Calculated properties

We ran rev-vdW-DF2 on GaBr2I (C2/m) (at 4 GPa) and found that its reciprocal of the direction-averaged inverse hole effective mass is 1.125 m_0.
When CsK₂InBr₄ (No. 139) (at 2 GPa) is calculated with GLLB-SC, the reciprocal of the direction-averaged inverse hole effective mass is 0.447 m_0.
When In₂AlPAs₂ (No. 156) (at 3 GPa) is calculated with SCAN, the reciprocal of the direction-averaged inverse hole effective mass is 0.180 m_0.
When N (P63/mmc) (at 1 GPa) is calculated with HSE06+D3 (remark: doubtful), the reciprocal of the direction-averaged inverse hole effective mass is 2.698 m_0.
When Ta₂Se₅ (No. 59) (-1% biaxial strain in the (001) plane) is calculated with rVV10, the reciprocal of the direction-averaged inverse hole effective mass is 0.616 m_0, the E_strain is 1.112 meV atom⁻¹ and the mean in-plane stress σ∥ (positive = tensile) is -0.567 GPa.
When NaInCr₂O₈ (No. 12) is calculated with r2SCAN (remark: doubtful), the reciprocal of the direction-averaged inverse hole effective mass is 1.990 m_0.
When a 2D form of hafnium disulfide is calculated with MS2, the reciprocal of the direction-averaged inverse hole effective mass is 0.268 m_0.
We ran MGGAC on alpha-quartz germanium dioxide (-3% uniaxial strain along [0001], other dimensions held) (remark: doubtful) and found that its reciprocal of the direction-averaged inverse hole effective mass is 3.679 m_0.
When Rb₂InGaAs₂O (No. 8) (at 2 GPa) is calculated with r2SCAN-L (remark: doubtful), the reciprocal of the direction-averaged inverse hole effective mass is 0.430 m_0.
When barium selenide (No. 194) is calculated with PBEsol, the reciprocal of the direction-averaged inverse hole effective mass is 0.458 m_0.
We ran HSE06 on NaCuCdS2 (P3m1) (at 4.5 GPa) (remark: doubtful) and found that its reciprocal of the direction-averaged inverse hole effective mass is 0.422 m_0.
When C₁₀H₄F₃NO₂S (No. 14) (at 6 GPa) is calculated with rVV10 (remark: doubtful), the reciprocal of the direction-averaged inverse hole effective mass is 4.388 m_0.
We ran r2SCAN on Cs₄Li₃AgTi₂Te₈ (No. 5) and found that its reciprocal of the direction-averaged inverse hole effective mass is 0.872 m_0.
We ran HSE06 on SrLu2HfO6 (R-3) (+2% biaxial strain in the (0001) plane) (remark: doubtful) and found that its reciprocal of the direction-averaged inverse hole effective mass is 1.578 m_0.
We ran r2SCAN on SrCaZr₃O₈ (No. 8) (remark: doubtful) and found that its reciprocal of the direction-averaged inverse hole effective mass is 2.144 m_0.
When H₃GaNF₃ (No. 39) is calculated with PBEsol (remark: doubtful), the reciprocal of the direction-averaged inverse hole effective mass is 4.261 m_0.
When Ga2Al4P3Sb3 (P-4m2) is calculated with PBEsol, the reciprocal of the direction-averaged inverse hole effective mass is 0.178 m_0.
We ran r2SCAN+D3(BJ) on C₆H₁₈Cl₄P₂Si (No. 14) (at 0.5 GPa) (remark: doubtful) and found that its reciprocal of the direction-averaged inverse hole effective mass is 3.180 m_0.
We ran MS2 on pyrite-type GeN₂ (No. 205) (+1% biaxial strain in the (001) plane) and found that its reciprocal of the direction-averaged inverse hole effective mass is 0.531 m_0, its E_strain is 3.108 meV atom⁻¹ and its mean in-plane stress σ∥ (positive = tensile) is 5.844 GPa.
We ran LDA on Al₂TeS₄ (No. 12) and found that its reciprocal of the direction-averaged inverse hole effective mass is 0.992 m_0.
When CoRh3P4S4 (R3) is calculated with r2SCAN, the reciprocal of the direction-averaged inverse hole effective mass is 0.475 m_0.
When C₄H₆N₆O₃ (No. 15) (at 2 GPa) is calculated with rVV10 (remark: doubtful), the reciprocal of the direction-averaged inverse hole effective mass is 4.002 m_0.
When β-cristobalite silica (No. 122) is calculated with optB88-vdW, the reciprocal of the direction-averaged inverse hole effective mass is 2.720 m_0.
We ran PBEsol on Cd₂MgWO₆ (No. 14) and found that its reciprocal of the direction-averaged inverse hole effective mass is 3.897 m_0 and its median energy of optical transitions is 5.107 eV.
When Cu₂SrSe₂ (No. 164) is calculated with TASK, the reciprocal of the direction-averaged inverse hole effective mass is 0.373 m_0.
We ran r2SCAN on Sn6SSe3Te2 (P3m1) (remark: doubtful: the gap is so narrow that the bands may be inverted) and found that its reciprocal of the direction-averaged inverse hole effective mass is 0.252 m_0.
When barium aluminum niobate (No. 225) (-1% biaxial strain in the (111) plane) is calculated with r2SCAN (remark: doubtful: the result may have an error that comes from the set-up or the analysis), the reciprocal of the direction-averaged inverse hole effective mass is 1.246 m_0.
When Ca₃GeO₅ (No. 215) (on the lattice of Sr3GeO5) is calculated with AK13 (remark: doubtful), the reciprocal of the direction-averaged inverse hole effective mass is 2.584 m_0.
When a 2D form of Sb₂SeS₂ (+3% biaxial strain in its plane) is calculated with r2SCAN, the reciprocal of the direction-averaged inverse hole effective mass is 0.818 m_0, the E_strain is 7.675 meV atom⁻¹ and the average in-plane stress (tensile positive) is 0.935 N/m.
When HfSSe (No. 186) is calculated with SCAN, the reciprocal of the direction-averaged inverse hole effective mass is 0.331 m_0.
When Ba₂GaNbO₆ (No. 123) (-2.4% uniaxial strain along [100]) is calculated with r2SCAN (remark: doubtful), the reciprocal of the direction-averaged inverse hole effective mass is 1.488 m_0.
We ran TASK on CBrAs (No. 160) (-1.5% biaxial strain in the (0001) plane, other dimensions held) and found that its reciprocal of the direction-averaged inverse hole effective mass is 1.526 m_0.